1. LiHfNO [Pmmn, No. 59]: r2SCAN meta-GGA average electron effective mass 0.60 m₀
2. Ba4P2S [Cmce]: DFT (PBEsol) average electron effective mass 0.22 m₀
3. K2NaSbO4 [I-4, No. 82]: PBEsol+D3 average electron effective mass 0.47 m₀
4. Pb5S2Se2Te [R3m, No. 160]: DFT (PBEsol) (remark: doubtful: the gap is so narrow that the bands may be inverted) average electron effective mass 0.11 m₀
5. Ba2CdO3 [Immm, No. 71]: HSE06 hybrid DFT (remark: doubtful) average electron effective mass 0.60 m₀
6. InAlTe3 [Cc, No. 9]: rMS-RPBEl average electron effective mass 0.28 m₀
7. Ga2AlBN4 [P-42m, No. 111]: DFT (PBEsol) average electron effective mass 0.29 m₀
8. YNbO4 [P2/c, No. 13]: DFT (PBEsol) average electron effective mass 1.84 m₀
9. YSbO3 [R3m, No. 160]: SCAN+rVV10 average electron effective mass 0.66 m₀
10. SeP2O6F2 [P-3, No. 147]: r²SCAN+D3(BJ) (remark: doubtful) average electron effective mass 3.59 m₀
11. AuCuSc2Te4 [I-42m, No. 121]: HISS average electron effective mass 0.43 m₀
12. CaZrSe2 [P6_3/mmc, No. 194]: MS1 (remark: doubtful: the gap is so narrow that the bands may be inverted) average electron effective mass 0.62 m₀
13. Al2Ga3P4Sb [R3m, No. 160]: HSE06 hybrid DFT average electron effective mass 0.37 m₀
14. Li2GaBS4 [I-4, No. 82]: PBEsol+D3(BJ) average electron effective mass 0.46 m₀
15. Fr3AtI2Br3Cl3 [Cm, No. 8]: TASK (remark: doubtful) average electron effective mass 2.41 m₀
16. CaMgSe2 [R-3m, No. 166]: AM05 average electron effective mass 0.41 m₀
17. Ag3VS2Te2 [Cmm2]: LDA+U average electron effective mass 1.63 m₀
18. Na2LaScTe4 [P2/m, No. 10]: r2SCAN meta-GGA (remark: doubtful) average electron effective mass 0.62 m₀
19. Zn5S4Se [R3m, No. 160]: mTASK average electron effective mass 0.23 m₀
20. Ba2Ga2TaNbO10 [P-1]: DFT-LDA average electron effective mass 0.90 m₀
21. CuScCl4 [I-4, No. 82]: r²SCAN+D3(BJ)+SOC average electron effective mass 2.34 m₀
22. Ba4PBiO [I4mm, No. 107]: HSE06 hybrid DFT average electron effective mass 0.26 m₀
23. MgCdZnS3 [P1]: TASK average electron effective mass 0.29 m₀
24. ZrSiN2O [Cc, No. 9]: DFT-LDA average electron effective mass 2.28 m₀